Computed values

According to PBEsol, ZrPd2In (Fm-3m) has a compression modulus of 158 GPa.

According to MACE-MPA-0 (machine-learned potential), Cu2Pd5 (No. 12) has a compression modulus of 146 GPa.

At the r2SCAN level, LaCuCdAs2 (No. 156) shows a compression modulus of 61 GPa.

According to SevenNet-0 (machine-learned potential), MgTi3Ir4 (No. 166) (remark: doubtful: the cell is unstable against strain in DFT) has a compression modulus of 169 GPa.

According to MACE-MPA-0 (machine-learned potential), Hg2Mn2STe3 (No. 47) has a compression modulus of 49 GPa.

At the PBEsol level, UAg2Si2 (No. 139) shows a compression modulus of 124 GPa.

According to r2SCAN, Hf6MoCu (No. 47) (on the lattice of Ti6MoCu) has a compression modulus of 242 GPa.

According to rVV10, C6Cl4F8N2O6 (No. 2) has a compression modulus of 12 GPa.

At the PET-OMat-S (machine-learned potential) level, Ti2Ir2Co2CdGa (P-4m2) shows a compression modulus of 188 GPa.

According to r2SCAN, Ti3SiB (No. 63) has a compression modulus of 151 GPa.

According to PBEsol, Ni5PdIn9 (P31m) has a compression modulus of 111 GPa.

According to PBEsol, ScRhGeAl4 (No. 123) has a compression modulus of 106 GPa.

At the SevenNet-0 (machine-learned potential) level, KAuSe2 (P4/mbm) shows a compression modulus of 13 GPa.

At the PET-OMat-S (machine-learned potential) level, Pd2NiSn (P4/nmm) shows a compression modulus of 151 GPa.

At the SevenNet-0 (machine-learned potential) level, Mg2YSbO6 (R3) shows a compression modulus of 142 GPa.

At the HSE06 level, MgAg2ZrSe4 (No. 82) (on the lattice of MgAg2TiSe4) shows a compression modulus of 59 GPa.

According to r2SCAN, Ru8GaGe2 (No. 71) has a compression modulus of 257 GPa.

At the HSE06 level, ZrV2S (No. 63) shows a compression modulus of 186 GPa.

According to PBEsol, HgIn2O4 (No. 227) has a compression modulus of 137 GPa.

At the LDA level, RbMg3CdP3 (Pmm2) shows a compression modulus of 38 GPa.

At the PBEsol level, Pt2Al (No. 139) shows a compression modulus of 229 GPa.

According to r2SCAN, ZrAu3S4 (No. 215) has a compression modulus of 28 GPa.

At the PET-MAD-S 1.6 (machine-learned potential) level, Ga5N2PSb2 (No. 160) shows a compression modulus of 73 GPa.

According to PET-OMat-S (machine-learned potential), MgAg2SiS2TeSe (No. 9) has a compression modulus of 18 GPa.